First-principles data

cubic Ba₄Cu₃O₆Se (Im3̄m, no. 229), neutral Se-on-Cu antisite, cell size N_atoms = 28 / DFT (PBEsol) / near-Fermi-level density of states (DOS, window half-width ≈ 0.4 eV): 0.178 states/eV per atom
tetragonal NiAuIn₄ (P4/mmm, no. 123), neutral vacant Au site, cell size N_atoms = 24 / DFT (r2SCAN) / near-Fermi-level density of states (DOS, window half-width ≈ 0.4 eV): 0.419 states/eV per atom
cubic Ag₃Te (Pm3̄m, no. 221) / OFR2 (remark: doubtful) / near-Fermi-level density of states (DOS, window half-width ≈ 0.4 eV): 0.228 states/eV per atom
monoclinic ordered W₀.₇₅Mo₀.₂₅Ge₀.₅Si₁.₅ (C2/m, no. 12), neutral W-on-Ge antisite, cell size N_atoms = 36 / OFR2 / near-Fermi-level density of states (DOS, window half-width ≈ 0.4 eV): 0.251 states/eV per atom
CaYSc2Se4 (P2/m), Sr substituting for Ca, 1 in 4 / DFT (r2SCAN) / near-Fermi-level density of states (DOS, window half-width ≈ 0.4 eV): 0.507 states/eV per atom
orthorhombic NbRh (Pmma, no. 51), Ag substitutional on Rh (site 1 of 2), sublattice concentration 1/12 / DFT-LDA / near-Fermi-level density of states (DOS, window half-width ≈ 0.4 eV): 0.882 states/eV per atom
Ti2MoSb (P4/mmm) / DFT (PBEsol) / near-Fermi-level density of states (DOS, window half-width ≈ 0.4 eV): 0.715 states/eV per atom
L10 TaIr, Nb substitutional on Ta, 25% Nb-doped / OFR2 / near-Fermi-level density of states (DOS, window half-width ≈ 0.4 eV): 0.771 states/eV per atom
tetragonal Ir₂Zn₂Ga (P4/mbm, no. 127), neutral Ir-on-Ga antisite, cell size N_atoms = 30 / DFT (PBEsol) / near-Fermi-level density of states (DOS, window half-width ≈ 0.4 eV): 0.348 states/eV per atom
V2Mo2Ge3Si5 (Amm2), Fe substituting for V (next to 3 Ge and 7 Si), 1 in 6 / rev-vdW-DF2 / near-Fermi-level density of states (DOS, window half-width ≈ 0.4 eV): 0.351 states/eV per atom
monoclinic Sn₃Ge₈Si₃ (Cm, no. 8), Al substitutional on Ge (site 5 of 8), sublattice concentration 1/16 / BEEF-vdW / near-Fermi-level density of states (DOS, window half-width ≈ 0.4 eV): 0.135 states/eV per atom
monoclinic TiMoSi₄ (C2/m, no. 12) / OFR2 / near-Fermi-level density of states (DOS, window half-width ≈ 0.4 eV): 0.459 states/eV per atom
monoclinic Co₂Pd₃Ni₃ (Cm, no. 8), Al substitutional on Pd (next to 4 Co, 5 Ni and 3 Pd), sublattice concentration 1/9 / hybrid DFT (HSE06) / near-Fermi-level density of states (DOS, window half-width ≈ 0.4 eV): 0.274 states/eV per atom / spin polarization near the Fermi level: -26.60 % / total spin magnetic moment of the cell: 22.25 Bohr magnetons / maximum local spin moment: 2.241 Bohr magnetons
Fr2KCdF6 (I4/m), O substituting for F (site 1 of 2), 1 in 18 / DFT (PBEsol) (remark: doubtful: the average over energy may be far from the value at the Fermi level itself, and can even change the other way) / near-Fermi-level density of states (DOS, window half-width ≈ 0.4 eV): 0.666 states/eV per atom
Hf2Ge (I4/mcm), Be substituting for Ge, 1 in 8 / hybrid DFT (HSE06) / near-Fermi-level density of states (DOS, window half-width ≈ 0.4 eV): 0.423 states/eV per atom
monoclinic ordered Ge₀.₅Si₅.₅C (Cm, no. 8) / MS-PBEl / near-Fermi-level density of states (DOS, window half-width ≈ 0.4 eV): 0.037 states/eV per atom
orthorhombic Au₂Cu (Pnma, no. 62) / DFT (r2SCAN) / near-Fermi-level density of states (DOS, window half-width ≈ 0.4 eV): 0.291 states/eV per atom
tetragonal ordered W₀.₇₅Mo₀.₂₅Si₂ (P4/mmm, no. 123), Fe substitutional on Mo, sublattice concentration 1/4 / DFT (r2SCAN) / near-Fermi-level density of states (DOS, window half-width ≈ 0.4 eV): 0.107 states/eV per atom / spin polarization near the Fermi level: 16.41 % / total spin magnetic moment of the cell: 1.824 Bohr magnetons / maximum local spin moment: 1.860 Bohr magnetons
tetragonal Sr₂Rh₄AgSn₃ (P4̄m2, no. 115), neutral Sn-on-Rh antisite (site 1 of 3), cell size N_atoms = 30 / r²SCAN+rVV10 / near-Fermi-level density of states (DOS, window half-width ≈ 0.4 eV): 0.499 states/eV per atom
cubic PdAu₇ (Fm3̄m, no. 225), Pt substitutional on Pd, sublattice concentration 1/4 / HSEsol / near-Fermi-level density of states (DOS, window half-width ≈ 0.4 eV): 0.210 states/eV per atom
rhombohedral Mg₄Au₃Cu (R3̄m, no. 166), Pd substitutional on Au (14-fold site), sublattice concentration 1/12 / DFT (r2SCAN) / near-Fermi-level density of states (DOS, window half-width ≈ 0.4 eV): 0.265 states/eV per atom
YRuIn3 (Pm-3m), neutral In interstitial, 30-atom cell / r²SCAN+SOC / near-Fermi-level density of states (DOS, window half-width ≈ 0.4 eV): 0.364 states/eV per atom
orthorhombic Co₆Pd₂FeNi (Amm2, no. 38) / DFT (PBEsol) / near-Fermi-level density of states (DOS, window half-width ≈ 0.4 eV): 1.001 states/eV per atom / spin polarization near the Fermi level: -53.98 % / maximum local spin moment: 2.751 Bohr magnetons / energy relative to the composition-weighted average of Co₃PdNi and Co₃PdFe in their Cmcm forms: 0.985 meV per atom
trigonal Sn₂Pt₃S₂Se₈ (P3m1, no. 156), Br substitutional on S (next to 3 Pt), sublattice concentration 1/6 / r²SCAN+D3(BJ) / near-Fermi-level density of states (DOS, window half-width ≈ 0.4 eV): 0.200 states/eV per atom
tetragonal LaIrSiN (P4/nmm, no. 129), O substitutional on N, sublattice concentration 1/8 / DFT (PBEsol) / near-Fermi-level density of states (DOS, window half-width ≈ 0.4 eV): 0.328 states/eV per atom
La8SnSb3Te4 (R-3m) / DFT (r2SCAN) / near-Fermi-level density of states (DOS, window half-width ≈ 0.4 eV): 0.407 states/eV per atom
In7As5Sb2 (C2/m), Se substituting for Sb, 1 in 4 / DFT (PBEsol) / near-Fermi-level density of states (DOS, window half-width ≈ 0.4 eV): 0.470 states/eV per atom
cubic PtAu₇ (Fm3̄m, no. 225), neutral vacant Au site (next to 12 Au), cell size N_atoms = 32 / r²SCAN+SOC / near-Fermi-level density of states (DOS, window half-width ≈ 0.4 eV): 0.319 states/eV per atom
tetragonal Y₄InSe₃ (I4/mmm, no. 139), neutral interstitial H, cell size N_atoms = 32 / r²SCAN+D3(BJ) / near-Fermi-level density of states (DOS, window half-width ≈ 0.4 eV): 0.283 states/eV per atom
tetragonal MgLa₂Si₂ (P4/mbm, no. 127), Ba substitutional on La, sublattice concentration 1/12 / HSE12 / near-Fermi-level density of states (DOS, window half-width ≈ 0.4 eV): 0.273 states/eV per atom
trigonal Au₃Ag₇Zn (P3, no. 143) / mBEEF (remark: doubtful) / near-Fermi-level density of states (DOS, window half-width ≈ 0.4 eV): 0.239 states/eV per atom
In2B2As3Sb (Cm), neutral In-on-Sb antisite, 48-atom cell / DFT (PBEsol) / near-Fermi-level density of states (DOS, window half-width ≈ 0.4 eV): 0.181 states/eV per atom